Calculated properties

* PdPtTa6 [P4/mmm, #123]: GGA-PBEsol (remark: doubtful: it includes the strain energy of another functional's geometry) ΔHf -0.2 eV per atom
* LiMgPdSn-type CoFeMnGe: optB88-vdW ΔHf -0.2 eV per atom